Computed values

HSE predicts that K2AuH3 (space group C2/c) has a calculated band gap of 1.81 eV.
HSE predicts that KMgCoCl5 (space group C2/c) has a calculated band gap of 4.81 eV.
HSE predicts that Li2CaMg2Si2 (space group R-3m) has a calculated band gap of 0.16 eV.
r²SCAN predicts that Y5Rh15B4 (space group P4/mmm) has a calculated band gap of 0.00 eV.
HSE predicts that Sr3SbAs2 (space group P-62m) has a calculated band gap of 0.37 eV.
HSE gives LaBe3As3 (space group Pnma) a calculated band gap of 0.00 eV.
HSE predicts that MgFeV(P2O7)2 (space group P1) has a calculated band gap of 2.91 eV.
GW (G0W0 from r2SCAN) predicts that ZnPtF6 (space group R-3) has a calculated band gap of 5.71 eV.
HSE predicts that MnPtO4 (space group Cmmm) has a calculated band gap of 0.21 eV.
HSE predicts that EuSn(AsO4)2 (space group C2/m) has a calculated band gap of 0.58 eV.
r²SCAN gives ZnAlGe2As4 (space group Fmm2) a calculated band gap of 0.00 eV.
HSE predicts that RbK2NaCl4 (space group Cmcm) has a calculated band gap of 6.10 eV.
HSE predicts that ScCrO2Cl2 (space group Pmm2) has a calculated band gap of 3.55 eV.
HSE predicts that Cs2SrCeSe4 (space group P2/m) has a calculated band gap of 1.64 eV.
GW (G0W0 from r2SCAN) predicts that MgZnSe2 (space group Pmc2_1) has a calculated band gap of 3.60 eV.
HSE gives LaCoAsO6 (space group C2) a calculated band gap of 2.87 eV.